Within r2SCAN, Sr₃YbIrO₆ [R3̄c, rhombohedral] is found to have a nearest-neighbour bond length d(Ir–O) of 2.08 Å, a nearest-neighbour bond length d(Yb–O) of 2.26 Å and a nearest-neighbour bond length d(Sr–O) of 2.51 Å.
Within r2SCAN, Zr₂CuC [Cmcm, orthorhombic] is found to have a nearest-neighbour bond length d(Zr–C) of 2.30 Å and a d_NN(Cu–Cu) of 2.65 Å.
Within r2SCAN+rVV10, UAsTe [P4/nmm, tetragonal] is found to have a d_NN(As–As) of 2.92 Å, a nearest-neighbour bond length d(U–As) of 3.05 Å and a nearest-neighbour bond length d(U–Te) of 3.14 Å.
Within r2SCAN, HfTiMnRh [F-43m] is found to have a nearest-neighbour bond length d(Hf–Mn) of 2.70 Å, a nearest-neighbour bond length d(Hf–Rh) of 2.70 Å and a nearest-neighbour bond length d(Ti–Mn) of 2.70 Å.